Computed values

Compound; Space group; System; Functional; Remark; Result
Cd3PbSe4; Pm-3m, #221; -; HSE; -; volume per atom 25 Å3/atom
HfSnPt2Se8; P2/m; -2.4% uniaxial strain along [100]; vdW-DF-cx; -; volume per atom 23 Å3/atom
cubic Laves phase NbCr2; -; -; MACE-MPA-0 (machine-learned potential); without LO-TO splitting; maximum zone-center phonon frequency (no LO-TO splitting) 302 cm⁻¹
lithium niobate-type magnesium titanium trioxide; -; under uniaxial strain of -1.5% in the [0001] direction; r²SCAN; -; average Poisson strain 0.334 %
Sn6Si3Ge; R3m, #160; -; PET-OMAD-S (machine-learned potential); -; "shear sound speed (polycrystalline) 2.144 km s⁻¹; Debye temperature (elastic) 233.1 K"
IrRh2Al4; Cmmm, #65; -; rSCAN; -; density of states N(E) averaged over approximately EF ± 0.2 eV 0.353 states/eV per atom
Mo2GaC MAX phase; P63/mmc, #194; -; LDA; -; density of states N(E) averaged over approximately EF ± 0.2 eV 0.543 states/eV per atom
NaICl2; C2/c, #15; +1% (001) biaxial strain; r2SCAN+D3(BJ); -; calculated electronic band gap 1.9 eV
TiRuPtAl; F-43m; -; LDA; without LO-TO splitting; maximum zone-center phonon frequency (no LO-TO splitting) 309 cm⁻¹
YScInN3; P3m1, #156; -2.25% (10-10) biaxial strain; r²SCAN; -; calculated electronic band gap 1.5 eV
Li2Na2HfTe4; C222, #21; -; PET-OMat-S (machine-learned potential); -; volume per atom 54 Å3/atom
MgCeSn; I4/mmm, #139; +3% (100) biaxial strain; LDA+SOC; -; magnetization M 0.3 μB/atom
Li2RaGeSe4; I-42m, #121; -; r2SCAN+D3(BJ)-ATM; without LO-TO splitting; maximum zone-center phonon frequency (no LO-TO splitting) 298 cm⁻¹
zinc-blende cadmium monoxide; -; -; r²SCAN; -; "average lattice thermal conductivity at 300 K 16.49 W/(m K); average lattice thermal conductivity of the isotopically pure crystal at 300 K 17.12 W/(m K)"
caesium zirconium chloride (Cs2ZrCl6); P-3m1, #164; -; HSE12+SOC; -; "single-crystal elastic constant C33 13.53 GPa; single-crystal elastic constant C44 2.02 GPa; ν (Hill average) 0.303; vL (polycrystal) 2.184 km s⁻¹; shear sound speed (polycrystalline) 1.161 km s⁻¹; Debye temperature (elastic) 120.8 K"
Nb4Ta3Mo2; P-3m1, #164; -; LAK; -; density of states N(E) averaged over approximately EF ± 0.2 eV 0.996 states/eV per atom